Calculated properties

| Compound | Case | Theory | Remark | Result |
|---|---|---|---|---|
| C on O's site with added H near the interface of amorphous SiO2 on amorphous InGaZnO4 | 1.2 Å into the amorphous SiO2 from interface 1 | r2SCAN | one site in one model; a metastable level in HSE06; includes a wider rearrangement of the stack; an unsure charge correction; its depth differs with its charge; the same calculation in HSE06 missed its lab check | (+2/+1) charge transition level above the VBM of amorphous InGaZnO4 0.96 eV |
| 2 H added to a Ga vacancy near the interface of a-Al2O3 deposited on a-InGaZnO4 | 2.2 Å into the a-InGaZnO4 from interface 1 | TASK | one site in one model; one charge is only metastable; the glass itself may hold the carrier; includes a wider rearrangement of the stack; a broken-symmetry spin state; the same calculation in HSE06 missed its lab check | (+4/+3) charge transition level above the VBM of amorphous InGaZnO4 -0.83 eV |